First-principles data

NaSbTeS in R3m, Mössbauer signal from 121Sb nuclei | r2SCAN+rVV10 | isomer shift against InSb (Sb) -7.84 mm/s | quadrupole coupling (Sb) -0.09 mm/s | field gradient Vzz (Sb) 0.195 ×10²¹ V/m² | field gradient's asymmetry (Sb) 0.00
HfTi2B4 in Immm | r²SCAN | theoretical band gap with spin-orbit coupling 0.00 eV